Computed values

crystal & space group & case & functional & remark & result \\
\hline
AgGeSiP3 & Cm & (010) surface, 7.5 Å film & DFT (PBEsol) & doubtful: the gap is so narrow that the bands may be crossed or inverted & calculated minimum direct band gap 0.324 eV \\
Co1 Nb1 Te2 & P3m1, #156 & nanosheet, thickness of 3 layers & rVV10 & - & cleaving energy 0.6 J m-2 \\